DFT-PBEsol run on Al3GaInAs5 (Cm) (remark: doubtful) finished: static dielectric constant = 13.5
rev-vdW-DF2 run on Ge2SeTe (P21/m), 2D sheet, 1-layer-thick film finished: mean distance to the nearest neighbour = 2.649 Å, height between the outermost atoms = 8.798 Å, lattice constant a = 4.076 Å, lattice constant b = 4.298 Å